Simulation summary

[HSE06] LiSr2ReO6 in I4/m: computed band gap = 3.29 eV
[HSE06] Ba2PrNbO6 in #148 (remark: 4f levels left out): computed band gap = 4.63 eV
[HSE06] Sr4AlMoO8 in #65: computed band gap = 1.44 eV
[r2SCAN+rVV10] C6H5N5 in #2: computed band gap = 3.87 eV
[HSE06] Pd2GeSi in Pmn21: computed band gap = 0.00 eV
[HSE06] CdIn2Cl4 in Pbam: computed band gap = 2.20 eV
[r²SCAN] Li2PdPb in #216: computed band gap = 0.00 eV
[r²SCAN] V6W5Al in Cmmm: computed band gap = 0.00 eV